DFT results

crystal, symmetry, system, method, remark, surface energy [J/m2], lab value
Si2CGe (11-20) surface, #156, 8.5 Å film, DFT (PBE), doubtful: it includes the strain energy of another functional's geometry, 0.11, -
NiCuAl3 (11-20) surface, #156, 6.1 Å film, DFT-LDA, doubtful: it includes the strain energy of another functional's geometry, 1.65, -
IrCoSi2 (001) surface, #4, 13.7 Å film, DFT (PBE), doubtful: it includes the strain energy of another functional's geometry, 1.45, -
InAlO3 (10-10) surface, #194, 8.5 Å film, DFT (PBEsol), -, 1.05, -
Ti3Ta3Ru4Cu2 (10-10) surface, #164, 11.4 Å film, DFT (r2SCAN), doubtful: it includes the strain energy of another functional's geometry, 2.55, -
Zr2N (100) surface, #136, 13.4 Å film, SevenNet-0 (machine-learned potential), -, 1.70, -
quartz (SiO2), #152, "(0001) facet, 7.3 Å film", DFT (PBE), -, 2.24, "SiO2 (quartz, P3121): mean surface energy 0.78 J/m² (powder)"
PtSn4-type IrSn4 (001) surface, -, 12.6 Å film, r2SCAN+SOC, doubtful: it includes the strain energy of another functional's geometry, 0.96, -